First-principles data

AlB2-type VB2 (P6/mmm), (10-11) surface, 11.7 Å film; DFT-LDA; N(E) within ~0.2 eV of E<sub>F</sub> 0.375 states/eV per atom
KHO (P21/c), (010) surface, 3.9 Å film; HSE06 hybrid DFT; IP 5.2 eV
VMo<sub>2</sub>ZrS<sub>8</sub> (#25), As<sub>S</sub> (next to 2 Mo and 1 V), 1 of 16 replaced; DFT-LDA; N(E) within ~0.4 eV of E<sub>F</sub> 0.608 states/eV per atom
IrFe<sub>2</sub>(100) surface (#12), 12.5 Å thick film; HSE06 hybrid DFT; theoretical VBM–CBM gap 0.0 eV
In<sub>2</sub>Ti<sub>6</sub>O(111) surface (#225), 19.1 Å thick film; r2SCAN meta-GGA; theoretical VBM–CBM gap 0.0 eV
Mg<sub>8</sub>SiSn<sub>3</sub> (#221); DFT (PBEsol); K<sub>0</sub> 46 GPa
Rh<sub>5</sub>Ge<sub>3</sub>(100) surface (#55), 13.5 Å thick film; r2SCAN meta-GGA; E<sub>surf</sub> 1.6 J/m^2
Ag<sub>4</sub>Au (#139); EAM (force field); shear modulus (VRH average) 31.83 GPa; Hill-averaged Young's modulus 87.05 GPa; elastic stiffness coefficient c<sub>11</sub> 170.5 GPa; elastic stiffness coefficient c<sub>12</sub> 68.11 GPa; elastic stiffness coefficient c<sub>13</sub> 96.49 GPa; elastic stiffness coefficient c<sub>33</sub> 126.0 GPa
B<sub>2</sub>NP(110) surface (#26), 12.5 Å thick film; PBEsol+D3(BJ); electron affinity (EA) 4.2 eV
HgCdMg<sub>2</sub>Se<sub>4</sub> (#8); HSE06 hybrid DFT; harmonic mean of the directional hole effective masses 0.321 m_0; ΔE<sub>mix</sub> vs. R3m Cd<sub>3</sub>HgSe<sub>4</sub> and R3m Mg<sub>3</sub>HgSe<sub>4</sub> 1.302 meV/atom
Li<sub>2</sub>BrI (#122); DFT-LDA; V/N 27 Å³ per atom
VMo<sub>3</sub>S<sub>6</sub>Se<sub>2</sub> (#156), neutral vanadium-on-sulfur antisite (site 6 of 6), simulation box of 36 atoms; rVV10; N(E) within ~0.4 eV of E<sub>F</sub> 0.348 states/eV per atom; near-E<sub>F</sub> spin polarization -8.27 %; M<sub>tot</sub> per cell 6.208 μ_B; max. atomic spin moment m<sub>s</sub> 2.526 μ_B
Mo<sub>2</sub>WTa<sub>2</sub> (#42); EAM (force field); V/N 16 Å³ per atom
SnInNi<sub>6</sub> (#187); DFT (PBEsol); V/N 12 Å³ per atom
AuSn4Sb3 (Pmn21), neutral Au-on-Sn antisite (site 1 of 3), 32-atom cell, from the pure elements; DFT (PBEsol); formation energy E<sub>f</sub> 0.3 eV
gray tin (Sn), Pt<sub>Sn</sub>, 1 of 32 replaced; DFT (PBEsol); N(E) within ~0.4 eV of E<sub>F</sub> 0.259 states/eV per atom